r²SCAN+rVV10 with HSE06 band edges run on rhombohedral Ga2O3(01-12)/orthorhombic FeP2(010) interface finished: valence-band edge of Ga2O3 above that of FeP2 = -2.04 eV, conduction-band edge of Ga2O3 above that of FeP2 = 0.98 eV
a dielectric-dependent hybrid + SOC run on β-Ga1.25Al0.75O3/β-Ga0.5Al1.5O3 heterojunction, (001) orientation, at the in-plane lattice constant of β-Ga1.25Al0.75O3 (remark: this method failed a lab check: barrier for holes) finished: valence-band edge of β-Ga1.25Al0.75O3 above that of β-Ga0.5Al1.5O3 = 0.225 eV
r²SCAN+rVV10 with HSE06 band edges run on P-3m1 CaI2(0001) on P63mc ZnO(11-20) finished: valence-band edge of CaI2 above that of ZnO = -0.35 eV, conduction-band edge of CaI2 above that of ZnO = 1.40 eV
r²SCAN+rVV10 run on C-ended Ti3AlC(001) covered by Sc(0001) finished: reversible work per unit area to separate the interface into two free surfaces = 3.31 J/m², interfacial work of adhesion (bounded above by 2γ of the metal) = 3.00 J/m², θc = 0 degrees, metal–substrate distance = 2.09 angstrom
r²SCAN+rVV10 with HSE06 band edges run on rhombohedral RbTmS2(10-14)/rhombohedral perovskite CsGeI3(11-20) interface (remark: 4f levels left out) finished: valence-band edge of RbTmS2 above that of CsGeI3 = 0.35 eV, conduction-band edge of RbTmS2 above that of CsGeI3 = 2.46 eV
r²SCAN with HSE06 band edges run on LuSi on 3C-SiC(001) (remark: this method failed its lab check) finished: Schottky barrier Φn = 0.53 eV, Schottky barrier Φp = 1.69 eV
r²SCAN with HSE06 band edges run on In/AlSb(001) interface (remark: this method failed a lab check: a barrier's change between two contacts on one III–V crystal; this method failed a lab check: a barrier's change between two nitrides or other such compounds on Si or Ge) finished: Schottky barrier Φn = 1.14 eV, Schottky barrier Φp = 0.43 eV
r²SCAN+rVV10 with HSE06 band edges run on F-43m CdTe(110) on F-43m NdPdBi(110) (remark: 4f levels left out) finished: valence-band edge of CdTe above that of NdPdBi = -1.32 eV, conduction-band edge of CdTe above that of NdPdBi = -0.24 eV
r²SCAN+rVV10 with HSE06 band edges run on orthorhombic GdScO3(110)/trigonal HfSe2(0001) interface (remark: 4f levels left out) finished: valence-band edge of GdScO3 above that of HfSe2 = -0.26 eV, conduction-band edge of GdScO3 above that of HfSe2 = 5.02 eV
r²SCAN with HSE06 band edges run on Sc5Sn3 on 6H-SiC(0001) (remark: this method failed its lab check) finished: Schottky barrier Φn = 0.93 eV, Schottky barrier Φp = 1.98 eV
r²SCAN with hybrid band edges run on 4H-SiC–a-Nb0.9Sc0.1O2.4 interface (remark: a learned potential made the glass) finished: valence-band edge of 4H-SiC above that of Nb0.9Sc0.1O2.4 = 2.404 eV
DFT-r2SCAN run on LaPt2/CdZnTe2(001) interface finished: specific interface energy γi = -0.13 J/m²